Computed values

CaMg4Au2 (P42/mnm) / DFT-r2SCAN / electronic density of states near the Fermi level (within about 0.4 eV): 0.382 states/eV per atom
orthorhombic Hf2TiMoN2 (Amm2, no. 38) / DFT-r2SCAN / electronic density of states near the Fermi level (within about 0.4 eV): 0.501 states/eV per atom
rhombohedral Nb2Zn3Ga (R-3m, no. 166), neutral vacant Zn site (VZn), 24 atoms/cell / DFT-HSE06 / electronic density of states near the Fermi level (within about 0.4 eV): 0.389 states/eV per atom
trigonal NaBa3Ru2O9 (P-3m1, no. 164), Ca incorporated on the Ba sublattice (CaBa) (site 1 of 2), 1/6 substitution / vdW-DF / electronic density of states near the Fermi level (within about 0.4 eV): 0.660 states/eV per atom
orthorhombic Au4CuGa2 (Pbam, no. 55) / vdW-DF3-opt2 / electronic density of states near the Fermi level (within about 0.4 eV): 0.302 states/eV per atom
rhombohedral TaCoNiSi3 (R3m, no. 160) / optPBE-vdW / electronic density of states near the Fermi level (within about 0.4 eV): 0.268 states/eV per atom
Mg4LaCu (P-62m), neutral Mg-on-La antisite, 54-atom cell / DFT-PBEsol / electronic density of states near the Fermi level (within about 0.4 eV): 0.620 states/eV per atom
orthorhombic Ta2Fe7NiRh2 (Cmm2, no. 35), near configuration / DFT-HSE06 / electronic density of states near the Fermi level (within about 0.4 eV): 0.535 states/eV per atom / spin polarization near EF: -34.37 % / net spin magnetic moment per cell: 39.59 μ_B / largest atomic spin magnetic moment: 3.040 μ_B
rhombohedral Y2Ir3Zn (R-3m, no. 166), Mn incorporated on the Ir sublattice (MnIr), 1/12 substitution / DFT-HSE06 / electronic density of states near the Fermi level (within about 0.4 eV): 0.494 states/eV per atom / spin polarization near EF: -6.57 % / net spin magnetic moment per cell: 4.758 μ_B / largest atomic spin magnetic moment: 4.155 μ_B
La2PtSe (R-3m) / r2SCAN+SOC / electronic density of states near the Fermi level (within about 0.4 eV): 0.653 states/eV per atom
D022 TiAl3 (I4/mmm), Au substituting for Ti, 1 in 9 / r2SCAN+rVV10 / electronic density of states near the Fermi level (within about 0.4 eV): 0.419 states/eV per atom
tetragonal Sr2Pt3Ga4Sn (P-4m2, no. 115), Ca incorporated on the Sr sublattice (CaSr), 1/8 substitution / r2SCAN+SOC / electronic density of states near the Fermi level (within about 0.4 eV): 0.433 states/eV per atom
monoclinic Au6ZnGa (C2/m, no. 12), neutral vacant Au site (VAu) (next to 8 Au, 2 Ga and 2 Zn), 32 atoms/cell / DFT-r2SCAN (remark: doubtful) / electronic density of states near the Fermi level (within about 0.4 eV): 0.260 states/eV per atom
trigonal Mg3Sc9O2 (P-3m1, no. 164), Zn incorporated on the Mg sublattice (ZnMg) (site 1 of 2), 1/6 substitution / DFT (LDA) / electronic density of states near the Fermi level (within about 0.4 eV): 0.967 states/eV per atom
tetragonal Zr4Zn3Al (P4/mmm, no. 123), neutral vacant Zn site (VZn) (site 1 of 2), 32 atoms/cell / DFT-PBEsol / electronic density of states near the Fermi level (within about 0.4 eV): 0.806 states/eV per atom
Nb6FeSn2 (P31m), Sb substituting for Sn, 1 in 6 / DFT-HSE06 / electronic density of states near the Fermi level (within about 0.4 eV): 0.500 states/eV per atom
orthorhombic BaSrMgZnN (Pmmm, no. 47) / DFT (LDA) / electronic density of states near the Fermi level (within about 0.4 eV): 0.647 states/eV per atom
PtNi3CuAl3 (P4mm), Co substituting for Pt, 1 in 4 / DFT (LDA) / electronic density of states near the Fermi level (within about 0.4 eV): 0.458 states/eV per atom
monoclinic TiTa3NbC5 (Cm, no. 8) / DFT-PBEsol / electronic density of states near the Fermi level (within about 0.4 eV): 0.301 states/eV per atom
Ti3InO (Cmcm), neutral In vacancy, 30-atom cell / DFT-HSE06 / electronic density of states near the Fermi level (within about 0.4 eV): 0.482 states/eV per atom
orthorhombic La3YSb4 (Cmmm, no. 65), neutral He interstitial (He(i)), 32 atoms/cell / DFT-HSE06 / electronic density of states near the Fermi level (within about 0.4 eV): 0.081 states/eV per atom
tetragonal Mg3AgIn12 (P4/mmm, no. 123) / DFT-r2SCAN / electronic density of states near the Fermi level (within about 0.4 eV): 0.361 states/eV per atom
orthorhombic Zr2WMoS8 (Pmm2, no. 25), neutral F interstitial (F(i)), 24 atoms/cell / HSE06+D3(BJ) (remark: doubtful: the cell, or its vacuum, may be too small for this result) / electronic density of states near the Fermi level (within about 0.4 eV): 0.291 states/eV per atom
ZrPdSb (Pnma) / optB88-vdW / electronic density of states near the Fermi level (within about 0.4 eV): 0.513 states/eV per atom